DFT results

Q: What does DFT-r2SCAN give for orthorhombic MnPd₄Cu₃Ni (Fmm2)?
A: The volume is 13.3 Å3/atom.

Q: What does MACE-MPA-0 (machine-learned potential) give for cubic MgCu₃O₄ (Pm3̄m)?
A: The bulk modulus B is 170 GPa.

Task: estimate the DFT-HSE06 result for tetragonal BaGeAs₂ (I4̄2d).
Answer: volume 28.5 Å3/atom

Q: What does DFT-r2SCAN give for orthorhombic Y₂CoNi₃As₄ (C222)?
A: The a is 5.798 Å, the b-axis length is 5.799 Å and the lattice parameter c is 9.462 Å.

Q: What does DFT-PBEsol give for Cu at the Hg position (CuHg) (site 4 of 7) in monoclinic CdHg₇S₄Se₄ (Pm) (1 out of 14)?
A: The calculated energy gap between occupied and unoccupied states is 0.000 eV.

Q: What does SevenNet-0 (machine-learned potential) give for a neutral Ga vacancy (VGa) (site 2 of 3) in orthorhombic Ga₃Al₄As₆Sb (Imm2) (28-atom supercell, referenced to the pure elements)?
A: The defect formation energy is 2.37 eV.

Task: estimate the HSEsol result for the (112̄0) surface of rhombohedral BaRh₂Zn (R3̄m) (film thickness 6.6 Å).
Answer: calculated band gap Eg 0.00 eV

Q: What does DFT-HSE06 give for a (100) film of SrInP (about 7 Å thick (on the ordered crystal's own axes), with Ca for the outermost Sr)?
A: The calculated band gap Eg is 0.00 eV.

Task: estimate the DFT-HSE06 result for Bi at the Ge position (BiGe) in tetragonal Zr₄AuGe (P4/mcc) (1 out of 4) (remark: doubtful: it includes the strain energy of another functional's geometry).
Answer: ΔE_sub 1.35 eV

Task: estimate the MACE-MPA-0 (machine-learned potential) result for trigonal Co₇Ni₂Cu (P3m1).
Answer: enthalpy of formation 0.02 eV/atom

Task: estimate the DD-r2SCANH result for InGa6P7 (R3) (remark: doubtful: the k-points may have missed a band edge, or a crossing of bands).
Answer: calculated maximum bandgap in the neighbourhood of the Fermi energy 2.447 eV and calculated energy gap between occupied and unoccupied states 2.447 eV

Q: What does r2SCAN+D3(BJ) give for a neutral S vacancy (VS) (site 2 of 3) in monoclinic Ti₂Pt₂S₃Se₅ (Pm) (24-atom supercell, referenced to the pure elements)?
A: The defect formation energy is 2.19 eV.

Task: estimate the PBEsol+DMFT result for neutral Cr on the Zr site (CrZr) (site 1 of 4) in rhombohedral Zr₇CrN₈ (R3̄m) (cell size N_atoms = 48).
Answer: long-time d-shell moment in the paramagnet (maximum over sites) 2.518 Bohr magnetons and max. instantaneous d moment 2.814 Bohr magnetons

Task: estimate the MS0 result for a neutral Se vacancy (VSe) in tetragonal LiAgAl₂Se₄ (I4̄) (32-atom supercell, referenced to the pure elements) (remark: doubtful: it includes the strain energy of another functional's geometry).
Answer: defect formation energy 3.29 eV

Task: estimate the DFT-HSE06 result for the (100) surface of monoclinic MnBiS₂Br (C2/m) (film thickness 18.7 Å) (remark: not the ground state).
Answer: ionization potential 4.99 eV

Q: What does DFT-r2SCAN give for cubic Rh₃Bi₂S₂ (I2₁3)?
A: The density of states within about 0.4 eV of the Fermi energy is 0.481 states/eV per atom.